DFT results

When the gas-phase oxidative addition of HI to CoCl2 to form CoHCl2I is calculated with ωB97X-D3(BJ) (remark: spin-contaminated; a species has a lower, rearranged form), the Hirshfeld charge on Co in the product is 0.21 e.